DFT results

According to HISS, S_As point defect close to the Al₂O₃/In₀.₅Ga₀.₅As(001) interface, As-terminated on the In₀.₅Ga₀.₅As side (depth 4.0 Å in the In₀.₅Ga₀.₅As, upper As-terminated (001) face against Al₂O₃, interface 1) (remark: one site in one model; one charge is only metastable; the same calculation in HSE06 missed its lab check) has a transition level above valence band of In0.5Ga0.5As (+1/0) of 1.09 eV, a transition level above valence band of In0.5Ga0.5As (+1/-1) of 1.09 eV and a transition level above valence band of In0.5Ga0.5As (0/-1) of 1.08 eV.